{"compound": "gaseous SbCl2(NiPr2)", "system": "name: dichloro(diisopropylamido)antimony", "method": "ωB97M-V//ωB97X-D3(BJ)", "contribution of antimony 5p atomic orbitals to the molecular orbital holding the excess electron in the relaxed anion [%]": 77, "contribution of chlorine 3p atomic orbitals to the molecular orbital holding the excess electron in the relaxed anion [%]": 11, "contribution of nitrogen 2p atomic orbitals to the molecular orbital holding the excess electron in the relaxed anion [%]": 6, "root-mean-square orbital radius r_rms of the excess electron (relaxed anion) [Å]": 2.0}